[LDA] CsCl-type PdAl: electronic density of states near the Fermi level (within about 0.4 eV) = 0.338 states/eV per atom
[r2SCAN+D3(BJ)] AuGaTe₂ (gold gallium telluride) (Ibam), free-standing 2D crystal, 1L: hole effective mass (harmonic mean over directions) = 0.261 m_e
[r2SCAN] Ti₄N₄SO (Cm): static k value = 12.6
[r2SCAN] CaSb (P63/mmc), neutral Sb vacancy, 32-atom cell: average nearest-neighbor outward relaxation at the defect site = 0.125 angstrom, maximum atomic displacement in the host lattice = 0.197 angstrom